Computed values

Formula & Space group & Method & Inverse range of the screening [Å⁻¹] \\
\hline
Al$_2$Si$_4$O$_{10}$(O$_2$) & P-1 & a fit to the RPA's screening (on r2SCAN's bands) & 1.41 \\
ZnMoO4 & P2/c & a fit to the RPA's screening (on r2SCAN's bands) & 1.45 \\
CsMgI$_3$ & P6$_3$/mmc & a fit to the RPA's screening (on r2SCAN's bands) & 1.16 \\
YSc$_3$O$_6$ & P2$_1$/m & a fit to the RPA's screening (on r2SCAN's bands) & 1.47 \\
Be2Sn2AsP3 & C2 & a fit to the RPA's screening (on r2SCAN's bands) & 1.24 \\
Ca$_2$V$_2$O$_7$ & P-1 & a fit to the RPA's screening (on r2SCAN's bands) & 1.38 \\
BiIn$_7$Si$_8$O$_{28}$ & C2 & a fit to the RPA's screening (on r2SCAN's bands) & 1.39 \\
Ba$_6$Sc$_2$Al$_4$O$_{15}$ & P2/c & a fit to the RPA's screening (on r2SCAN's bands) & 1.37 \\
AgZn2InS4 & I-42m & a fit to the RPA's screening (on r2SCAN's bands) & 1.25 \\
Mg8Cd8OTe3Se12 & C2 & a fit to the RPA's screening (on r2SCAN's bands) & 1.16 \\
BaCaGa4O8 & Imm2 & a fit to the RPA's screening (on r2SCAN's bands) & 1.38 \\
LiBaN & Pnma & a fit to the RPA's screening (on r2SCAN's bands) & 1.21 \\
CdSnAsP & Cc & a fit to the RPA's screening (on r2SCAN's bands) & 1.17 \\
Sr2Mg(BO3)2 & C2/m & a fit to the RPA's screening (on r2SCAN's bands) & 1.47 \\
TlAgTe & Pnma & a fit to the RPA's screening (on r2SCAN's bands) & 1.21 \\
CuPt-type InGaP$_2$ & - & a fit to the RPA's screening (on r2SCAN's bands) & 1.22 \\
K$_6$CdTe$_4$ & P6$_3$mc & a fit to the RPA's screening (on r2SCAN's bands) & 1.09 \\
Cs3CdTe3 & C2/m & a fit to the RPA's screening (on r2SCAN's bands) & 1.11 \\
Pb$_2$TmSbO$_6$ & C2/c & a fit to the RPA's screening (on r2SCAN's bands) & 1.37 \\
bixbyite In$_2$O$_3$ & - & a fit to the RPA's screening (on r2SCAN's bands) & 1.37 \\
BaLaAlO$_4$ & P2$_1$2$_1$2$_1$ & a fit to the RPA's screening (on r2SCAN's bands) & 1.40 \\
YIn(AsO$_4$)$_2$ & I-4m2 & a fit to the RPA's screening (on r2SCAN's bands) & 1.39 \\
CdZn2S3 & Cc & a fit to the RPA's screening (on r2SCAN's bands) & 1.26 \\
Mg$_2$CdZn$_2$S$_5$ & P1 & a fit to the RPA's screening (on r2SCAN's bands) & 1.23 \\
Ag$_2$MgGeS$_4$ & I-4 & a fit to the RPA's screening (on r2SCAN's bands) & 1.25 \\
HgBeTe2 & I-42d, No. 122 & a fit to the RPA's screening (on r2SCAN's bands) & 1.18 \\
YbBr$_2$ & Pbca & a fit to the RPA's screening (on r2SCAN's bands) & 1.25 \\
In$_2$TeSe$_4$ & I4/m & a fit to the RPA's screening (on r2SCAN's bands) & 1.18 \\
NaInSn$_2$ & P2$_1$2$_1$2$_1$ & a fit to the RPA's screening (on r2SCAN's bands) & 1.08 \\
SnGeSe2 & Pmc21 & a fit to the RPA's screening (on r2SCAN's bands) & 1.21 \\
Na$_4$BaTi$_2$Si$_{10}$B$_2$O$_{30}$ & P-1 & a fit to the RPA's screening (on r2SCAN's bands) & 1.36 \\
thortveitite-type Ca$_2$As$_2$O$_7$ & C2/m & a fit to the RPA's screening (on r2SCAN's bands) & 1.37 \\